compound; case; functional; remark; enthalpy change of the reaction at 298 K [eV]
reaction Co(acac)2(g) + 2 SiH3N(CH3)2(g) → CoSi2(s) + 6/5 CH2CCCCH2(g) + 2 CH3NCH2(g) + 4 CO(g) + 43/5 H2(g); acac: acetylacetonate; ωB97M(2) with measured sublimation enthalpies and rev-vdW-DF2's formation energy of the solid; the same calculation in ωB97M-V missed its lab check; 10.30
the reaction Ti(CH3)2Cp2(g) + 2 SiHCl3(g) + 6 H2(g) → TiSi2(s) + 6 C2H4(g) + 6 HCl(g); -; CCSD(T) with measured sublimation enthalpies and rev-vdW-DF2's formation energy of the solid; -; 5.29
the reaction ScCl3(g) + 7/2 Si2Cl6(g) → ScSi(s) + 6 SiCl4(g); -; ωB97M-V with measured sublimation enthalpies and rev-vdW-DF2's formation energy of the solid; this method missed its lab check; -0.67
reaction MoCp(CO)2(NO)(g) + 1/12 N2H4(g) → Mo(s) + 5/6 CpH(g) + 17/6 CO(g) + 7/12 N2(g) + 1/6 H2O(g); -; ωB97M(2) with measured sublimation enthalpies; the same calculation in ωB97M-V missed its lab check; 0.05
the reaction CoCp2(g) + CH3CH(CH3)OH(g) → Co(s) + 2 CpH(g) + CH3C(CH3)O(g); -; ωB97M-V with measured sublimation enthalpies; this method missed its lab check; -0.18
reaction Ni(CH2CHCH2)Cp(g) + 2 Al(CH3)3(g) → NiAl(s) + 1/8 Al(CH3)2Cp(g) + 7/8 Al(CH2CHCH2)(CH3)2(g) + CpH(g) + 15/8 C2H4(g) + 7/4 H2(g); -; CCSD(T) with measured sublimation enthalpies and rev-vdW-DF2's formation energy of the solid; -; 0.53
reaction 1/2 [Cu(iPr-amd)]2(g) + 1/2 H2O2(g) → Cu(s) + CH3CH(CH3)NC(CH3)NC(CH3)CH3(g) + H2O(g); iPr-amd: N,N'-diisopropylacetamidinate; ωB97M(2) with measured sublimation enthalpies; the same calculation in ωB97M-V missed its lab check; -0.94
reaction Ru(CH2CHCHCH2)(PhEt)(g) + 32/3 O3(g) → Ru(s) + 12 CO2(g) + 8 H2O(g); PhEt: ethylbenzene; ωB97M(2) with measured sublimation enthalpies; the same calculation in ωB97M-V missed its lab check; -89.15
overall reaction WCl5(g) + (5/3) (CH3)2NNH2(g) → W(s) + (5/3) CH3NCH2(g) + (5/6) N2(g) + 5 HCl(g); -; ωB97M-V with measured sublimation enthalpies; this method missed its lab check; -0.02
the reaction Rh(hfac)(CO)2(g) + 1/2 CH3OH(g) → Rh(s) + 1/2 Hhfac(g) + CF3CHO(g) + 1/4 C2H4(g) + 5/2 CO(g); Hhfac: hexafluoroacetylacetone (enol), hfac: hexafluoroacetylacetonate; ωB97M(2) with measured sublimation enthalpies; the same calculation in ωB97M-V missed its lab check; 1.59